Calculated properties

crystal, space group, theory, volume [Å³/atom]
rhombohedral ordered ZnAl0.5Ga1.5Se4, "R-3m, no. 166", GAM, 23.6